{"formula": "ScAl", "sg": "No. 221", "case": "vacancy-mediated migration of antimony, substitutional on the Al site, paired with V_Al", "xc": "r2SCAN", "QTAIM (Bader) net atomic charge of Sb at the saddle point [e]": -1.81, "local magnetic moment on Sb in the transition state [μB]": 0, "defect relaxation volume in the saddle-point configuration [Å3]": 16.3, "shortest Sb–Sc separation in the transition-state geometry [angstrom]": 2.92, "shortest Sb–Al separation in the transition-state geometry [angstrom]": 3.38}
{"formula": "iridium monosilicide", "sg": "No. 62", "case": "interstitial antimony (Sb(i)) diffusion, cell setting with b < a < c", "xc": "r2SCAN", "Bader charge of Sb in the lowest-energy configuration [e]": 0.77, "Sb magnetic moment in the lowest-energy configuration [μB]": 0, "relaxation volume in the lowest-energy state [Å3]": 24.4, "minimum Sb-Ir distance in the ground state [angstrom]": 2.57, "minimum Sb-Si distance in the ground state [angstrom]": 2.84}
{"formula": "hafnium(IV) carbide", "sg": "No. 225", "case": "interstitial antimony (Sb(i)) diffusion", "xc": "r2SCAN", "QTAIM (Bader) net atomic charge of Sb at the saddle point [e]": 0.65, "local magnetic moment on Sb in the transition state [μB]": 0, "defect relaxation volume in the saddle-point configuration [Å3]": 32.2, "shortest Sb–C separation in the transition-state geometry [angstrom]": 1.99, "shortest Sb–Hf separation in the transition-state geometry [angstrom]": 2.37}
{"formula": "an extra Sb atom in amorphous Ta50C25N25", "case": "relaxed from the largest voids, mean over sites", "xc": "r2SCAN", "remark": "a learned potential made the glass", "QTAIM charge of Sb at the saddle point of the hop with the smallest migration barrier [e]": -0.36, "QTAIM atomic volume of Sb at the saddle point of the hop with the smallest migration barrier [Å3]": 23.1, "μ(Sb) at the saddle point, lowest-barrier hop [μB]": 0, "Sb nearest-neighbor distance in the transition state of the easiest hop [angstrom]": 2.36}